DFT results

[DFT (r2SCAN)] La2CoSn in R3m, -0.8% biaxial strain in the (11-20) plane: cell length a = 4.599 angstrom, lattice parameter c = 16.45 angstrom, mass per unit volume = 7.476 g/cm³, mean nearest-neighbour distance = 2.877 angstrom, shortest La–neighbor distance in the first coordination shell = 3.010 angstrom, distance from La to its farthest first-shell neighbor = 3.708 angstrom
[DFT (r2SCAN)] As2GeO5 in Cmc21 (remark: doubtful: two programs disagree under PBEsol): cell length a = 17.51 angstrom, avg. NN distance at the As site (6 neighbors) = 2.349 angstrom